First-principles data

We ran DD-PBE0 on HSE06 geometries on a complex of substitutional Mg on the B site and substitutional C on the B site (Mg_B–C_B) in c-BN (charge -1, spin 1/2, about C1 symmetry, nucleus: B with 4 N at 1.56 to 1.57 Å, 2.35 Å from the atom with the most spin) (remark: this charge is never the stable one) and found that its a_iso(¹¹B) is 17.5 MHz, its b(¹¹B) (A∥ = a + 2b) is 1.17 MHz, its e²qQ/h for ¹¹B is -0.18 MHz and its atomic spin population (Voronoi partitioning) is 0.018 electrons.